First-principles data

Task: estimate the HSE06 on r²SCAN geometries result for a Ga atom (bonded to 4 O; 3.94 Å from the defect) (the higher in coupling of 2 such) at an O vacancy (charge +2; the missing O was bonded to 3 Ga; nearest metals Ga at 2.1 Å, Ga at 2.6 Å, Ga at 2.7 Å, Ga at 2.9 Å and Ga at 3.8 Å) in gallium zinc oxide (amorphous, 5 Ga per 1 Zn) (remark: such values missed their lab check; a learned potential made the glass; includes a lasting rearrangement of the glass).
Answer: quadrupole interaction constant C_Q of the ⁷¹Ga nucleus 24.5 MHz

Task: estimate the DFT (r2SCAN) result for a Ga atom (bonded to 5 O at 1.88 to 2.00 Å) in indium gallium oxide (amorphous, 1 In per 5 Ga) (defect-free quenched configuration #7) (remark: such values missed their lab check; a learned potential made the glass).
Answer: quadrupole interaction constant C_Q of the ⁷¹Ga nucleus 3.9 MHz and asymmetry η_Q of the quadrupole coupling tensor 0.60